Compound, Symmetry, Case, Functional, Remark, Result
TaPd (101) surface, #123, 11.5 Å film, r²SCAN, -, surface energy γ 2.3 J m⁻²
Ra₂ZrSnO₆, #225, "Rb dopant on a Ra site (RbRa), 1 in 8", HSE, doubtful, M_tot per cell 1 Bohr magnetons
CaAgRhH₆, #216, "Na dopant on a Ca site (NaCa), 1 in 8", r²SCAN, -, energy of substitution 3.8 eV
La₂Ni₄Sb₂CN, #12, -, GGA-PBEsol, -, N(E) within ~0.4 eV of EF 0.729 states/eV per atom; polycrystalline shear modulus in the Voigt-Reuss-Hill approximation 47.55 GPa; VRH Young's modulus 126.4 GPa; highest phonon frequency at q = 0 for the cell used in the calculation 875.9 cm-1; alloy formation enthalpy from the Cmcm parent compounds LaNi₂SbN and LaNi₂SbC 3.764 meV atom⁻¹; Poisson's ratio νH in the Hill approximation 0.330